GGA-PBEsol run on BeZnSi2As4 (I-4) finished: C13 = 54.98 GPa, C33 = 127.3 GPa, C44 = 64.39 GPa, VRH Poisson's ratio = 0.234, longitudinal sound velocity vl (polycrystalline) = 5.723 km/s, vt (polycrystal) = 3.374 km/s